When a C atom (bonded to 3 H and N; C-N 1.49 Å) of intact adsorbed Ta(NMe2)5 on monoclinic HfO2(-111) fluorinated to 18.3 F atoms/nm² (areal coverage of 0.76 per square nanometer) is calculated with r2SCAN ΔSCF on r2SCAN+rVV10 geometries (remark: not checked against measurements; the surface is metastable, as it has a lower form; a bond of the surface opens), the core-level C 1s binding-energy shift (relative to C bonded to 3 H and N in gaseous Ta(NMe2)5) is 1.43 eV, the initial-state part of the C 1s shift (relative to C bonded to 3 H and N in gaseous Ta(NMe2)5) is 2.37 eV and the final-state (screening) part of the C 1s shift (relative to C bonded to 3 H and N in gaseous Ta(NMe2)5) is -0.94 eV.